TaAlC2 [P3m1], Al-site Ge, 1 of 9 replaced / DFT-r2SCAN / substitution energy 2.21 eV